Calculated properties

formula  space group  system  theory  result
zinc-blende GaAs  F-43m  Mn on Ga's site, charge 0, spin 2, about C3v symmetry, nucleus: As with 4 Ga at 2.44 to 2.45 Å, 6.21 Å from the atom with the most spin, mean of 6 alike  HSE06  eQV_zz/h at the ⁷⁵As nucleus -6.66 MHz; nuclear quadrupole coupling asymmetry η 0.23; site spin magnetisation (Voronoi-cell integration) 0.002 electrons; s-projected spin magnetization within the atom's PAW sphere 0.001 electrons
4H-SiC  -  defect pair of an As substitutional on Si and a vanadium substitutional on Si, 4H polytype, charge +1, spin 1/2, on the hexagonal site of Si and the quasi-cubic site of Si, about Cs symmetry, nucleus: As with 4 C at 1.91 to 1.93 Å, part of the defect, 3.17 Å from the atom with the most spin  PBEsol on HSE06 geometries  eQV_zz/h at the ⁷⁵As nucleus -10.6 MHz; site spin magnetisation (Voronoi-cell integration) 0.021 electrons